DFT results

crystal; symmetry; system; functional; remark; result
Ti7NiSi8; Pm; -1.5% biaxial strain in the (001) plane; PBEsol; -; "longest distance from Ni to its first shell of neighbours 2.471 Å; strain normal to the (001) plane 1.282 %"
ordered CdS0.5Se0.5; P3m1; under biaxial strain of +2.25% in the (0001) plane, other dimensions fixed; PBEsol; -; "energy relative to the unstrained cell 9.630 meV/atom; mean in-plane stress, positive in tension 2.554 GPa"
ordered Al0.5Ga0.5N; Cm; -; HSE06@PBE; -; theoretical band gap 4.28 eV
Na4TiP2O9; Cmme; +2% uniaxial strain along [001], other dimensions held; PBEsol; -; theoretical smallest direct gap 2.951 eV
WMoCo2; Cmmm; -; PET-OMat-S (machine-learned potential); without LO-TO splitting; top optical phonon 241 cm-1
Cu2InAlO4; P-3m1; under biaxial strain of +3% in the (10-10) plane, other dimensions fixed; PBEsol; -; "mean distance to the nearest neighbour 1.936 Å; shortest distance from Cu to its first shell of neighbours 1.888 Å; longest distance from Cu to its first shell of neighbours 1.897 Å"
Pb7Se6Te; C2/m; -; LDA; doubtful: it includes the strain energy of another functional's geometry; energy of formation -0.49 eV/atom
Bi3ZnN; Pm-3m; same cell size and shape as Ir3ZnN; PBE; -; "mean distance to the nearest neighbour 2.208 Å; mean distance from the Bi site to its 2 nearest neighbours 2.040 Å"
InBAlN3; P21; -; r²SCAN; -; mean electron mass 0.38 m_e
NaSnNbBiO6; F-43m; -; MACE-MPA-0 (machine-learned potential); without LO-TO splitting; top optical phonon 801 cm-1
Cd4S2SeTe; Pm; -; LDA; -; density of states within about 0.2 eV of the Fermi level 0.143 states/eV per atom
Mo2S3Te; -; sheet, +3% biaxial strain in its plane; PBEsol; -; electron affinity 4.35 eV
CaZnO2; P-4m2; (001) in-plane biaxial strain of +0.75%; MACE-MPA-0+D3(BJ) (machine-learned potential); -; volume 12.9 Å³/atom
GeSi2N4; Pm; at a pressure of 1.5 GPa; HSE06@PBE; -; theoretical band gap 5.31 eV
ordered In1.5Al0.5O3; Cm; -; PBE; -; mean electron mass 0.19 m_e
NbRuNiSi2; I-4m2; -; PET-OMat-S (machine-learned potential); -; "shear modulus (Hill average) 64.53 GPa; Young's modulus (Hill average) 173.8 GPa; elastic constant C11 244.8 GPa; elastic constant C12 161.5 GPa; elastic constant C13 146.6 GPa; elastic constant C33 310.6 GPa"